{"compound": "Si: silicon with 2 Si removed, in charge state +1, structure 17d414", "method": "DFT (r2SCAN)", "energy relative to the initial configuration [eV]": -1.65}